Calculations on YSb7 (Pm, #6) (far pair) with DFT-r2SCAN yield a shortest distance between the two Y atoms of 4.349 Å.